{"compound": "Ba2NbWO6", "space_group": "Fm-3m", "system": "(110) surface, ending in half a plane of O over Ba2NbWO2", "method": "r2SCAN+U", "surface energy [J/m²]": 1.48}